Computed values

Compound  Case  Theory  Remark  Energy of the interstitial F above the most stable state of F there [eV]
in-plane F diffusion at the Rh(111)/TiN(111) coincidence interface (N-terminated TiN)  matched at 16:13 surface cells, rotated by 13.9°, TiN strained by -0.4% and -0.4%  RPBE  the same calculation in r2SCAN missed its lab check; an idealized interface; metastable, as the host can rebuild around the defect; some host atoms leave their sites in the lowest form  1.88